First-principles data

Si:As (1 As added, 3 Si removed, charge −1, geometry 096372) | PBEsol | energy from the start: -0.80 eV